{"compound": "tetragonal zircon BiVO₄ (110)", "system": "2 O termination above BiV, from the bulk band edges", "method": "r2SCAN", "electron affinity (EA) [eV]": 4.97}